Compound & Space group & System & Theory & Remark & Result \\
\hline
Mo(110) surface with a 1/2 ML (2×1) oxygen overlayer in threefold sites & - & N atom (in C8H21N2Si; bonded to H, C and Si) of reacted SiH2(NHtBu)2 (split into C8H21N2Si (on O) and H (on Mo)), coverage 0.55 per nm² & r2SCAN ΔSCF on r2SCAN+rVV10 geometries & not checked against measurements; other products may be lower & core-level N 1s binding-energy shift (relative to N bonded to H, C and Si in gaseous SiH2(NHtBu)2, after adding the adsorbate-free surface's work function) 0.03 eV; initial-state part of the N 1s shift (relative to N bonded to H, C and Si in gaseous SiH2(NHtBu)2, after adding the adsorbate-free surface's work function) 1.60 eV; final-state (screening) part of the N 1s shift (relative to N bonded to H, C and Si in gaseous SiH2(NHtBu)2, after adding the adsorbate-free surface's work function) -1.57 eV \\
In_3 cluster on clean Si-Co-Si-trilayer-terminated CoSi$_2$(111) & - & lowest form found, unreacted with the surface & r2SCAN+rVV10 & this method missed its lab check & binding energy per atom relative to isolated adatoms (positive = bound) -0.13 eV; detachment energy of one atom to an isolated adatom -0.17 eV; cluster binding energy per atom with respect to atoms in vacuum (> 0 if bound) 3.34 eV \\
monoclinic HfO2 & P21/c & Lu on Hf's site next to Y on Hf's site, charge 0, atom: Lu with 7 O at 2.13 to 2.32 Å, part of the defect & r2SCAN meta-GGA & - & ground-state partial charge on lutetium from Bader analysis 2.18 e \\
alpha-quartz germania & P3$_1$21 & H$_\text{i}$-N$_\text{O}$ complex, in its lowest form at each charge & HSE06 hybrid DFT & not checked against measurements & lowest principal elastic dipole moment at charge 0 (positive sign: defect expands the lattice) -0.3 eV; second-largest principal component of the elastic dipole tensor for charge state 0 (positive if the defect expands the lattice) 0.5 eV; P$_1$ in the 0 charge state (elastic dipole principal values ordered P$_1$ ≥ P$_2$ ≥ P$_3$, positive for dilatation of the crystal) 2.9 eV \\
reactant complex (RC) for the ligand-exchange reaction RuF5 + GeH4 → RuHF4 + GeH3F in the gas phase & - & quartet & r2SCAN-D4//ωB97X-D3(BJ) & not checked against measurements & enthalpy change from the free reactants at 298 K -77.7 kJ mol⁻¹ \\
Ga-Zn-O in the amorphous phase (Ga:Zn at. ratio 1:2) & - & Ga atom (bonded to 4 O; 3.99 Å from the defect) at interstitial H (charge -1; as H on metal; nearest metals Zn at 1.6 Å, Zn at 1.7 Å, Ga at 2.7 Å, Zn at 3.0 Å and Ga at 3.5 Å) & r2SCAN meta-GGA & such values missed their lab check; a learned potential made the glass; usually not the lowest form at this charge; includes a lasting rearrangement of the glass & NQCC C_Q for Ga-71 17.9 MHz; quadrupolar asymmetry 0.80 \\
zinc-blende GaAs & F-43m & Cr on Ga's site, neutral, 3 unpaired electrons, 1e20 defects/cm³ & HSE06 (partly with r2SCAN force constants) + T-matrix and Boltzmann transport & the same calculation in r2SCAN missed its lab check; leaves out scattering by the defect's spin or reorientation; rough, as its electronic state depends on the k-points; rough, as an atom is too loosely held to be harmonic & lattice thermal conductivity κ$_L$ at 300 K in the mass-only approximation for defect scattering 44.7 W/m·K; phonon thermal conductivity at 300 K with defect-induced force-constant changes but no mass difference 16.6 W/m·K \\
interstitial hydrogen near the interfaces of a ZrO$_2$/SiO$_2$ bilayer dielectric on Si(001) & - & 0.3 Å into the amorphous SiO2 from interface 4, the lower (001) face of Si against SiO2, bonded to 1 O at charge +1, bonded to 1 Si at charge -1 & r2SCAN meta-GGA & one site in one model; its depth differs with its charge; the same calculation in HSE06 missed its lab check & U_eff (q = 0) -1.19 eV \\
a-SiO$_2$ functionalized with OH at 4.1 groups/nm² & - & Ru atom (bonded to 3 O of the surface) of the adsorbed product of the step O-H* + O-Ru(EtCp)* → (O)2Ru* + EtCpH (earlier: Ru(EtCp)(dmpd) binds at O-H and loses dmpd as Hdmpd; dmpd = 2,4-dimethylpentadienyl), coverage 0.69 per nm² & HSE06 ΔSCF on r2SCAN+rVV10 geometries & its lab check passed, but had no case like this; one small patch, and a learned potential made the glass; the surface is metastable, as it has a lower form; its calibration, in a metal, may not carry over; the product may have lower forms; less sure, as electrons probably drifted into a level that the hole pulls down; about the mean of a spin-split line; functionals disagree widely; less sure for a transition metal in a compound & Ru 3d5/2 core-level binding energy (CLBE, from the surface's pre-adsorption vacuum level, aligned to one measured peak) 289.21 eV \\
cubic BAs & F-43m & Sc on B's site, with the pure elements as reservoirs & r2SCAN with HSE06 band edges & not converged with the cell's size; not checked against measurements & energy of defect formation with the Fermi level at the gap centre 2.57 eV; thermodynamically stable charge state at E$_F$ = E$_{VBM}$ + E$_g$/2 0.00 e \\
amorphous multicomponent oxide with In, Ga and Zn cations in a mole ratio of 5:1:3 & - & nearest metal to an H on metal at an O vacancy holding one H (charge +1) & HSE06 ΔSCF on r2SCAN geometries & not checked against measurements; a learned potential made the glass; some sites aren't minima in HSE06; some sites include a lasting rearrangement of the glass & 1σ spread of the In 3d core-level binding-energy shift over 7 sites where that atom is In 0.30 eV \\
one C atom on a free-standing trigonal prismatic (1H) MoS$_2$ monolayer with one top-plane S atom removed & - & - & RPBE-D3(0) on r2SCAN+rVV10 geometries & r2SCAN+rVV10 missed the one such barrier measured; bonds of the sheet break open; new bonds form within the sheet; a lower site may be missing; only between two bound sites, not for getting free; partly strain, at r2SCAN+rVV10's lattice constant & permeation barrier from above, referenced to the landing site 4.37 eV; permeation barrier from below, referenced to the landing site 0.99 eV \\
amorphous InGaZnO$_4$ quenched at 270 K/ps & - & Ga atom (bonded to 4 O; to 5 O without the defect; 2.96 Å from the defect) at an O vacancy with one H 3.6 Å away (charge -1; as H on metal; the missing O was bonded to 2 In and 1 Ga; the metals nearest to the vacant site are Zn at 1.5 Å, In at 1.9 Å, Zn at 2.1 Å, Zn at 2.6 Å and Ga at 3.0 Å) & HSE06 on r2SCAN geometries & such values missed their lab check; a learned potential made the glass; metals trap two of the electrons, and in HSE06 such forms are almost never as stable as charge +1; includes a lasting rearrangement of the glass & NQCC C_Q for Ga-71 14.2 MHz \\
a-HfO$_2$ on a-In$_2$O$_3$ & - & O atom (bonded to 1 H at 1.01 Å and 3 In at 2.18 to 2.28 Å; bonded to the added H; 3.8 Å into the amorphous In2O3 from the interface) at an In vacancy with added 3 H (charge 0; 3.4 Å into the amorphous In2O3 from the interface) in a stack & HSE06 ΔSCF & atoms' shifts narrowly missed their lab check; one small model of the interface; includes a wider rearrangement of the stack & E$_B$ − ⟨E$_B$⟩ for O 1s (average taken inside the amorphous In$_2$O$_3$ without the defect) 1.04 eV \\
reaction AlH3(N(CH3)3)* → AlH3* + N(CH3)3* on Al/Co-terminated CoAl(110) precovered with 17.6 Co per nm² & - & 0.91 nm² cell & rev-vdW-DF2 & this method missed its lab check on clean surfaces' barriers; the barrier may be far too high, as the path may not begin at the reactant's lowest pose; the path may rise further; only an estimate, as no saddle converged; further bonds break past the saddle & E$_{TS}$ relative to the gas-phase reactant 0.39 eV \\
gas-phase protolysis Mo((CH3)3CN)2Cl2 + N2H4 → Mo((CH3)3CN)2(NH2NH)Cl + HCl & - & - & ωB97M-V//ωB97X-D3(BJ) & this method missed its lab check on activation energies & singlet TS enthalpy at 298 K with respect to the isolated reactants (step 1 of 2) -3.0 kJ mol⁻¹ \\
In-Ga-O in the amorphous phase (In:Ga at. ratio 3:1) & - & In atom (with a share of the trapped electrons; neighbours O at 2.06, 2.09, 2.11 and 2.25 Å; nearest metal In at 2.85 Å; 6.52 Å from the defect) at interstitial H (charge -1; as a hydroxyl; nearest metals In at 2.5 Å, In at 2.5 Å, In at 2.6 Å, In at 2.8 Å and In at 3.2 Å) & HSE06 on r2SCAN geometries & such values missed their lab check, which had only other elements; a learned potential made the glass; metals trap two of the electrons, and in HSE06 such forms are almost never as stable as charge +1; includes a lasting rearrangement of the glass & ¹¹⁵In quadrupolar coupling constant C_Q -267 MHz; quadrupolar asymmetry 0.48 \\
interstitial O near the interface of amorphous ZrO2 on amorphous Al2O3 & - & 2.7 Å into the amorphous Al2O3 from interface 1, bonded to 1 Al + 1 O at charge +2, bonded to 2 Al + 1 Zr at charge -2 & HSE06 hybrid DFT & one site in one model; this method missed its lab check & U_eff (q = +1) -0.43 eV \\
Ta(110) with 7.3×10¹⁴ cm⁻² F adsorbed on the terrace & - & etch step *TaF2 + *F → TaF3(g) (the Ta is an adatom, and takes F from the terrace), 1.23 nm² cell & RPBE//r2SCAN+rVV10 & not checked against measurements & E$_a$ 0.87 eV; reverse activation barrier relative to an intermediate 0.51 eV \\
Al(C2H5)3 adsorbed on Al-terminated NiAl(100) & - & - & rev-vdW-DF2 & this method missed its lab check on binding energies; some starts fell apart, so it may be short-lived & harmonic free energy of adsorption at 10 Pa and 200 °C -0.09 eV; harmonic free energy of adsorption at 10 Pa and 300 °C 0.20 eV; harmonic free energy of adsorption at 10 Pa and 400 °C 0.49 eV \\
OH⁻-induced splitting of Hf(OH)$_3$-OHf(OH)$_3$ (HfO$_2$ model cluster) at its Hf–O bond under aqueous conditions & - & 6 further explicit waters, etchant at 1 mol/L, hydrolysis & PBE0-D3(BJ)/SMD//B3LYP-D4 & this method missed its lab check; the change with temperature is unreliable; the metal has fewer neighbors than in many solids, so may react far more easily than its film; the metal may hold too few waters; ωB97M-V's barriers on metals are below measured ones; forms with a further bridge, which can be much lower, were left out & log10 of the per-bond transition state theory rate in s⁻¹ at 80 °C in 1 M etchant 5.4 \\
reaction AlH(N(CH3)2)2* → AlH(N(CH3)2)* + N(CH3)2* on Al-terminated Ni2Al3(10-11) & - & - & r2SCAN+rVV10//rev-vdW-DF2 & this method puts whole depositions too far uphill & reaction energy E$_{rxn}$, non-interacting separate adsorbates 0.12 eV \\
surface AlH(CH$_3$)$_2$ splitting into AlH(CH$_3$) and CH$_3$, all adsorbed, on Al/Ir-terminated IrAl(110) precovered with 7.8 Cl per nm² & - & 1.02 nm² cell & harmonic transition-state theory on optB88-vdW//rev-vdW-DF2 & the same calculation in rev-vdW-DF2 missed its lab check on clean surfaces' barriers; an adsorbed state may be short-lived; it may split as it lands; the saddle has no imaginary mode on a rigid slab; the surface itself rearranges; the layer rearranges into a higher form than its reference, and a lower one may exist; the barrier may be too low, as DFT didn't follow the whole path & log₁₀ of the forward rate constant k$_f$ (s⁻¹) at 200 °C 3.6; log₁₀ of the forward rate constant k$_f$ (s⁻¹) at 300 °C 5.1; log₁₀ of the forward rate constant k$_f$ (s⁻¹) at 400 °C 6.1 \\
HfZrO4 & Pc & F on O's site next to La on Hf's site, polar orthorhombic phase, Hf and Zr in alternate (001) planes, charge +1, spin 1/2, on the O site with 1 Hf and 2 Zr at a mean 2.11 Å, about C1 symmetry, nucleus: F with 2 Zr at 2.12 to 2.21 Å and 1 La at 2.45 Å, part of the defect, 3.41 Å from the atom with the most spin & HSE06 hybrid DFT & a lower, rearranged state exists & net unpaired spin inside the atomic Voronoi polyhedron 0.000 electrons \\